Calculated properties

Within transition-state theory on r2SCAN+rVV10 (no better than guessing on published processes), the initial uptake of tetrakis(dimethylamido)hafnium after the inhibitor trimethylamine (100 Pa; a layer with a one-molecule gap in each cell wherever it stays) on clean W(110) vs. amorphous HfO2 with 6.7 OH/nm² (P_prec = 10 Pa) (remark: this method missed its lab check on sticking probabilities; first steps on ideal surfaces, not a film's selectivity; one patch of a glass that a learned potential made; this approach missed its lab check on selectivity) is found to have a log10 of the ratio of the uptake rate on W(110) to that on HfO2 at 150 °C of -9.0, a log10 of the ratio of the uptake rate on W(110) to that on HfO2 at 250 °C of -9.4 and a log10 of the ratio of the uptake rate on W(110) to that on HfO2 at 350 °C of -9.5.